PBEsol predicts that a neutral Pd vacancy in a sheet of PdGeSe4 (36-atom cell) has a work function of 5.7 eV.